Computed values

crystal	symmetry	system	method	result
RbTaP2O8	C2/m	neutral v_{P}, 36 atoms/cell	r2SCAN	mean radial shift ⟨Δr⟩ of the defect's first neighbours (negative if inward) -0.200 Å; maximum atomic displacement in the host lattice 2.151 Å
Cu2Sb3	R-3c	-	LDA	calculated band-gap energy 0.00 eV
Sr2CaP4	Cc	neutral Ca interstitial, 28-atom cell	DSH	calculated width of the largest electronic gap close to E_F 0.958 eV; calculated ε(lowest unoccupied) − ε(highest occupied) 0.958 eV
Pt2Ni	I4/mmm	-	N12	calculated band-gap energy 0.00 eV